First-principles data

According to optPBE-vdW, AlWTa2 [P4/mmm] has a Debye temperature from elastic wave velocities of 315.0 K.

At the MS-PBEl level, AlTlPAs [I41md] shows a D(E) averaged from about 0.2 eV below to about 0.2 eV above E_F of 0.337 states/eV per atom.